DFT results

amorphous SiO2 surface with 4.1 OH groups per nm², band of the bend of CH bonded to two C and Hf (mixed with the C-C stretch of CH bonded to two C and Hf; the 2nd highest in wavenumber of 5 such; 2 modes per cell) at the reacting site before the step O-H* + O-Hf(C5H5)(NMe2)2* → (O)2Hf(C5H5)(NMe2)* + HNMe2 (earlier: HfCp(NMe2)3 binds at O-H and loses NMe2 as HNMe2), cell area 1.5 nm²; GGA-PBEsol (remark: such values missed their lab check in r2SCAN+rVV10; one small patch, and a learned potential made the glass); mean harmonic wavenumber weighted by IR intensity: 1048 1/cm
InGaZnO4 (amorphous, quench rate = 3 K/ps), In atom (bonded to 5 O; 2.67 Å from the defect) at interstitial H (charge -1; as a hydroxyl; nearest metals Ga at 2.3 Å, Ga at 2.5 Å, In at 2.7 Å, In at 2.9 Å and Ga at 2.9 Å); r²SCAN (remark: such values missed their lab check, which had only other elements; a learned potential made the glass; it may ionize in a larger cell; metals trap two of the electrons, and in HSE06 such forms are almost never as stable as charge +1; includes a lasting rearrangement of the glass); nuclear quadrupole interaction constant C_Q(¹¹⁵In): 141 MHz; asymmetry η_Q of the quadrupole coupling tensor: 0.54